DFT results

Pt2NiPdGe2Si2 [Pm], 1 + 1 superlattice by PBEsol -> theoretical density 10.65 g/cm^3, average nearest-neighbour interatomic distance 2.400 Å, cell length a 5.492 Å, b lattice parameter 3.552 Å, lattice constant c 6.051 Å, lattice angle β of the conventional cell 90.07 deg
HfZr3C4 [Cmmm] by r2SCAN -> theoretical density 8.034 g/cm^3, average nearest-neighbour interatomic distance 2.340 Å, cell length a 6.637 Å, b lattice parameter 9.387 Å, lattice constant c 3.319 Å, avg. distance from C to its 6 NNs 2.347 Å
fcc Ni by PBE -> theoretical density 8.957 g/cm^3, average nearest-neighbour interatomic distance 2.487 Å, cell length a 3.518 Å, avg. distance from Ni to its 12 NNs 2.487 Å; vs measured: density = 8.8 g/cm³ (fcc, 298 K), a = 3.52 Å (cubic, 300 K)
SrCaN [No. 13], 2/2 SL by r2SCAN -> theoretical density 2.898 g/cm^3, average nearest-neighbour interatomic distance 2.470 Å, cell length a 7.091 Å, b lattice parameter 7.461 Å, lattice constant c 6.432 Å, lattice angle β of the conventional cell 107.4 deg
MgZnSi2O6 [No. 10], 2/2 SL by PBE -> theoretical density 4.090 g/cm^3, average nearest-neighbour interatomic distance 1.773 Å, cell length a 5.898 Å, b lattice parameter 2.862 Å, lattice constant c 11.91 Å, lattice angle β of the conventional cell 102.4 deg
WMoS2Te2 [No. 156] by rev-vdW-DF2 -> theoretical density 7.828 g/cm^3, average nearest-neighbour interatomic distance 2.532 Å, cell length a 3.347 Å, lattice constant c 13.10 Å, avg. distance from S to its 3 NNs 2.435 Å
Zr2TaTiSi4 [No. 6], 1/1 SL by PBE -> theoretical density 6.622 g/cm^3, average nearest-neighbour interatomic distance 2.550 Å, cell length a 5.179 Å, b lattice parameter 3.754 Å, lattice constant c 6.754 Å, lattice angle β of the conventional cell 90.09 deg
Ta2CN [No. 187], 1/1 SL by PBE -> theoretical density 14.31 g/cm^3, average nearest-neighbour interatomic distance 2.249 Å, cell length a 3.004 Å, lattice constant c 5.763 Å, avg. distance from N to its 6 NNs 2.267 Å, avg. distance from C to its 6 NNs 2.242 Å
Mn2Fe2Pt2CoNi [No. 7], 2/2 SL by PBEsol -> theoretical density 12.05 g/cm^3, average nearest-neighbour interatomic distance 2.489 Å, cell length a 8.344 Å, b lattice parameter 5.310 Å, lattice constant c 4.613 Å, lattice angle β of the conventional cell 100.5 deg
BaPd2As2 [No. 12] by PBEsol -> theoretical density 7.989 g/cm^3, average nearest-neighbour interatomic distance 2.695 Å, cell length a 11.35 Å, b lattice parameter 4.451 Å, lattice constant c 4.468 Å, lattice angle β of the conventional cell 112.9 deg
Li2SrTaNbO7 [No. 123], 2/2 SL by PBEsol -> theoretical density 5.745 g/cm^3, average nearest-neighbour interatomic distance 2.029 Å, cell length a 3.947 Å, lattice constant c 18.08 Å, avg. distance from Nb to its 6 NNs 1.980 Å, avg. distance from Ta to its 6 NNs 1.984 Å
SnPtSe2S2 [No. 8], 1/1 SL by rev-vdW-DF2 -> theoretical density 6.598 g/cm^3, average nearest-neighbour interatomic distance 2.491 Å, cell length a 12.89 Å, b lattice parameter 3.720 Å, lattice constant c 6.430 Å, lattice angle β of the conventional cell 119.0 deg
strontiofluorite (SrF2) by PBE -> theoretical density 4.141 g/cm^3, average nearest-neighbour interatomic distance 2.539 Å, cell length a 5.863 Å, avg. distance from Sr to its 8 NNs 2.539 Å; vs measured: density = 4.277 g/cm³ (fluorite, 298 K, X-ray), a = 5.784 Å (fluorite type)
Co2PdPtNi2 [P3m1], 1 + 1 superlattice by PBEsol -> theoretical density 12.23 g/cm^3, average nearest-neighbour interatomic distance 2.475 Å, cell length a 2.605 Å, lattice constant c 12.40 Å, avg. distance from Pt to its 12 NNs 2.624 Å, avg. distance from Pd to its 12 NNs 2.613 Å
In2AlGaAs2Bi2 [Pmm2], 1 + 1 superlattice by PBEsol -> theoretical density 6.237 g/cm^3, average nearest-neighbour interatomic distance 2.611 Å, cell length a 4.334 Å, b lattice parameter 4.413 Å, lattice constant c 12.45 Å, avg. distance from Al to its 4 NNs 2.621 Å
matlockite-type BaFBr by PBEsol -> theoretical density 5.290 g/cm^3, average nearest-neighbour interatomic distance 2.894 Å, cell length a 4.474 Å, lattice constant c 7.410 Å, avg. distance from Br to its 18 NNs 3.775 Å; vs measured: density = 4.96 g/cm³ (tetragonal), a = 4.508, c = 7.441 Å (PbFCl type, single crystal, X-ray diffraction)
AlGaNP [Pm], 3 + 3 superlattice by PBE -> theoretical density 3.746 g/cm^3, average nearest-neighbour interatomic distance 2.056 Å, cell length a 5.854 Å, b lattice parameter 10.57 Å, lattice constant c 6.088 Å, lattice angle β of the conventional cell 90.01 deg
CuAuAgIn [No. 123], 2/2 SL by PBEsol -> theoretical density 12.18 g/cm^3, average nearest-neighbour interatomic distance 2.776 Å, cell length a 4.206 Å, lattice constant c 14.89 Å, avg. distance from Au to its 12 NNs 2.938 Å, avg. distance from Cu to its 12 NNs 2.793 Å
SnCdSeS [No. 160], 1/1 SL by PBEsol -> theoretical density 6.153 g/cm^3, average nearest-neighbour interatomic distance 2.797 Å, cell length a 4.051 Å, lattice constant c 19.49 Å, avg. distance from S to its 6 NNs 2.808 Å, avg. distance from Se to its 6 NNs 2.891 Å
TaNbW2S4Se4 [No. 6], 1/1 SL by r2SCAN+D3(BJ) -> theoretical density 7.504 g/cm^3, average nearest-neighbour interatomic distance 2.460 Å, cell length a 5.745 Å, b lattice parameter 3.318 Å, lattice constant c 12.80 Å, lattice angle β of the conventional cell 100.1 deg
PdAuBi8 [No. 21] by r2SCAN -> theoretical density 11.21 g/cm^3, average nearest-neighbour interatomic distance 2.928 Å, cell length a 6.668 Å, b lattice parameter 12.86 Å, lattice constant c 6.824 Å, avg. distance from Bi to its 4 NNs 3.136 Å
PbGeZn2O4 [No. 99], 1/1 SL by rev-vdW-DF2 -> theoretical density 6.133 g/cm^3, average nearest-neighbour interatomic distance 2.068 Å, cell length a 3.912 Å, lattice constant c 8.394 Å, avg. distance from Pb to its 4 NNs 2.322 Å, avg. distance from Ge to its 4 NNs 2.172 Å
MoW3 [No. 166] by r2SCAN -> theoretical density 16.97 g/cm^3, average nearest-neighbour interatomic distance 2.736 Å, cell length a 8.956 Å, lattice constant c 2.736 Å, avg. distance from Mo to its 8 NNs 2.740 Å
Sc2TaNbRu4 [No. 123], 1/1 SL by PBEsol -> theoretical density 10.26 g/cm^3, average nearest-neighbour interatomic distance 2.722 Å, cell length a 4.447 Å, lattice constant c 6.287 Å, avg. distance from Ta to its 8 NNs 2.720 Å, avg. distance from Nb to its 8 NNs 2.726 Å